Simulation summary

## Ba7Sr8CaO16 in R-3m
r²SCAN0 results
ρ_calc: 5.50 g/cc
energy above the convex hull of competing phases: 40 meV/atom

## AlGeTe in R-3m
DFT (r2SCAN) results
ρ_calc: 4.32 g/cc
energy above the convex hull of competing phases: -37 meV/atom
cohesion energy: 3.60 eV/atom

## CaCu2Al in P63/mmc
DFT (r2SCAN) results
ρ_calc: 4.20 g/cc
energy above the convex hull of competing phases: -12 meV/atom
cohesion energy: 3.65 eV/atom
D(E_F): 0.39 per eV per atom

## CuKO2 in Cmcm
DFT (r2SCAN) results
ρ_calc: 3.24 g/cc
energy above the convex hull of competing phases: -81 meV/atom
cohesion energy: 3.77 eV/atom

## SnGa2Te in I-42d
r²SCAN+rVV10 results
ρ_calc: 5.43 g/cc
energy above the convex hull of competing phases: 41 meV/atom
cohesion energy: 3.18 eV/atom

## SnZnAg2S4 in I-4
DFT (r2SCAN) results
ρ_calc: 4.77 g/cc
energy above the convex hull of competing phases: -12 meV/atom
cohesion energy: 3.27 eV/atom
measured: density = 4.822 g/cm³ (pirquitasite, X-ray density, natural mineral)

## Pt3Zr5 in P63/mcm
DFT (r2SCAN) results
ρ_calc: 10.87 g/cc
energy above the convex hull of competing phases: 17 meV/atom
cohesion energy: 6.58 eV/atom
D(E_F): 0.97 per eV per atom

## UNi5 in F-43m
DFT (r2SCAN) results
ρ_calc: 11.71 g/cc
cohesion energy: 5.00 eV/atom
D(E_F): 0.597 per eV per atom
measured: density = 11.31 g/cm³ (face-centered cubic)

## Mg16Sn15O48N in R3
r²SCANh results
ρ_calc: 5.51 g/cc
energy above the convex hull of competing phases: 64 meV/atom

## RhTa in P4/mmm
DFT (r2SCAN) results
ρ_calc: 15.11 g/cc
energy above the convex hull of competing phases: 23 meV/atom
cohesion energy: 7.16 eV/atom
D(E_F): 0.71 per eV per atom

## SrTe2 in Pa-3
r²SCAN+rVV10 results
ρ_calc: 4.70 g/cc
energy above the convex hull of competing phases: 121 meV/atom
cohesion energy: 3.56 eV/atom

## In8IrP7F48 in P1, nonmagnetic calculation
DFT (r2SCAN) results
ρ_calc: 3.74 g/cc
cohesion energy: 3.98 eV/atom